Simulation summary

At the binary-encounter-Bethe (BEB) theory on Hartree-Fock orbitals with an ωB97M-V threshold level, gaseous SnCl4(SMe2) (name: tetrachloro(dimethyl sulfide)tin) (remark: not checked against measurements) shows an electron-impact ionisation rate coefficient for Maxwellian electrons at kT = 2 eV of 3.9e-16 m³/s, an electron-impact ionisation rate coefficient for Maxwellian electrons at kT = 3 eV of 3.8e-15 m³/s, an electron-impact ionisation rate coefficient for Maxwellian electrons at kT = 5 eV of 2.9e-14 m³/s and an electron-impact ionisation rate coefficient for Maxwellian electrons at kT = 10 eV of 1.6e-13 m³/s.
At the binary-encounter-Bethe (BEB) theory on Hartree-Fock orbitals with an ωB97M-V threshold level, gaseous RuMeCl (name: chloro(methyl)ruthenium) (remark: not checked against measurements; Hartree-Fock's electronic state may differ from DFT's; a ground state's spin is unsure) shows an electron-impact ionisation rate coefficient for Maxwellian electrons at kT = 2 eV of 2.8e-16 m³/s, an electron-impact ionisation rate coefficient for Maxwellian electrons at kT = 3 eV of 2.3e-15 m³/s, an electron-impact ionisation rate coefficient for Maxwellian electrons at kT = 5 eV of 1.5e-14 m³/s and an electron-impact ionisation rate coefficient for Maxwellian electrons at kT = 10 eV of 7.9e-14 m³/s.
At the binary-encounter-Bethe (BEB) theory on Hartree-Fock orbitals with an ωB97M-V threshold level, gaseous BiMe (name: methylbismuth) (remark: not checked against measurements) shows an electron-impact ionisation rate coefficient for Maxwellian electrons at kT = 2 eV of 1.3e-15 m³/s, an electron-impact ionisation rate coefficient for Maxwellian electrons at kT = 3 eV of 6.3e-15 m³/s, an electron-impact ionisation rate coefficient for Maxwellian electrons at kT = 5 eV of 2.6e-14 m³/s and an electron-impact ionisation rate coefficient for Maxwellian electrons at kT = 10 eV of 9.2e-14 m³/s.
At the binary-encounter-Bethe (BEB) theory on Hartree-Fock orbitals with an ωB97M-V threshold level, gaseous SnFI2 (name: fluorodiiodotin) (remark: not checked against measurements) shows an electron-impact ionisation rate coefficient for Maxwellian electrons at kT = 2 eV of 6e-16 m³/s, an electron-impact ionisation rate coefficient for Maxwellian electrons at kT = 3 eV of 4.6e-15 m³/s, an electron-impact ionisation rate coefficient for Maxwellian electrons at kT = 5 eV of 2.6e-14 m³/s and an electron-impact ionisation rate coefficient for Maxwellian electrons at kT = 10 eV of 1.2e-13 m³/s.
At the binary-encounter-Bethe (BEB) theory on Hartree-Fock orbitals with an ωB97M-V threshold level, gaseous MoO2(OH) (name: hydroxodioxomolybdenum) (remark: not checked against measurements; Hartree-Fock's electronic state may differ from DFT's) shows an electron-impact ionisation rate coefficient for Maxwellian electrons at kT = 2 eV of 1.1e-16 m³/s, an electron-impact ionisation rate coefficient for Maxwellian electrons at kT = 3 eV of 9.7e-16 m³/s, an electron-impact ionisation rate coefficient for Maxwellian electrons at kT = 5 eV of 7.3e-15 m³/s and an electron-impact ionisation rate coefficient for Maxwellian electrons at kT = 10 eV of 4.4e-14 m³/s.
According to binary-encounter-Bethe (BEB) theory on Hartree-Fock orbitals with an ωB97M-V threshold, gaseous TeCl(NMe2) (name: chloro(dimethylamido)tellurium) (remark: not checked against measurements) has an electron-impact ionisation rate coefficient for Maxwellian electrons at kT = 2 eV of 7e-16 m³/s, an electron-impact ionisation rate coefficient for Maxwellian electrons at kT = 3 eV of 4.5e-15 m³/s, an electron-impact ionisation rate coefficient for Maxwellian electrons at kT = 5 eV of 2.5e-14 m³/s and an electron-impact ionisation rate coefficient for Maxwellian electrons at kT = 10 eV of 1.2e-13 m³/s.
According to binary-encounter-Bethe (BEB) theory on Hartree-Fock orbitals with an ωB97M-V threshold, gaseous HCS (name: thioformyl radical) (remark: not checked against measurements) has an electron-impact ionisation rate coefficient for Maxwellian electrons at kT = 2 eV of 2.6e-16 m³/s, an electron-impact ionisation rate coefficient for Maxwellian electrons at kT = 3 eV of 1.8e-15 m³/s, an electron-impact ionisation rate coefficient for Maxwellian electrons at kT = 5 eV of 9.8e-15 m³/s and an electron-impact ionisation rate coefficient for Maxwellian electrons at kT = 10 eV of 4.5e-14 m³/s.
At the binary-encounter-Bethe (BEB) theory on Hartree-Fock orbitals with an ωB97M-V threshold level, gaseous MoCl4(NMe2) (name: tetrachloro(dimethylamido)molybdenum) (remark: not checked against measurements; Hartree-Fock's electronic state may differ from DFT's) shows an electron-impact ionisation rate coefficient for Maxwellian electrons at kT = 2 eV of 5.5e-16 m³/s, an electron-impact ionisation rate coefficient for Maxwellian electrons at kT = 3 eV of 4.6e-15 m³/s, an electron-impact ionisation rate coefficient for Maxwellian electrons at kT = 5 eV of 3e-14 m³/s and an electron-impact ionisation rate coefficient for Maxwellian electrons at kT = 10 eV of 1.6e-13 m³/s.